With HSE06 on r2SCAN+rVV10 geometries, we obtain for a 6-layer WS2 stack with AbA CaC AbA BcB AbA BcB stacking (stacking sequence read from the bottom up, capital letters denote anions) (remark: not checked against measurements) a mean electrostatic potential at layer 2's atoms minus layer 1's (from the bottom) of 53.9 mV, a mean electrostatic potential at layer 3's atoms minus layer 2's (from the bottom) of -48.8 mV, a mean electrostatic potential at layer 4's atoms minus layer 3's (from the bottom) of -49.0 mV, a mean electrostatic potential at layer 5's atoms minus layer 4's (from the bottom) of 48.3 mV and a mean electrostatic potential at layer 6's atoms minus layer 5's (from the bottom) of -54.0 mV.
With optB86b-vdW, we obtain for a 6-layer stack of BN in Ab Bc Ca Bc Ca Ab stacking (sites lettered from the bottom, anions in capitals) (remark: not checked against measurements) a mean electrostatic potential at layer 2's atoms minus layer 1's (from the bottom) of 163.2 mV, a mean electrostatic potential at layer 3's atoms minus layer 2's (from the bottom) of 141.1 mV, a mean electrostatic potential at layer 4's atoms minus layer 3's (from the bottom) of -134.7 mV, a mean electrostatic potential at layer 5's atoms minus layer 4's (from the bottom) of 139.3 mV and a mean electrostatic potential at layer 6's atoms minus layer 5's (from the bottom) of 117.8 mV.